| crystal | system | method | remark | ionic polarization calculated from formal charges [μC/cm2] |
|---|---|---|---|---|
| (Sc, H) co-doped rutile TiO2 (1 Ti-site Sc and 1 interstitial H in 16 f.u.) | most stable configuration found, cell and ions fully relaxed, P1 symmetry, ideal rutile axes (a ≤ b) | r²SCAN+rVV10 | not checked against measurements; the rutile cell can't hold a distortion that may lower it; functionals disagree on how polar it is; the cell is polar, so this may be a frozen ferroelectric's response; undoped rutile TiO2 comes out much too soft; includes local shifts around the defects | 5.3 |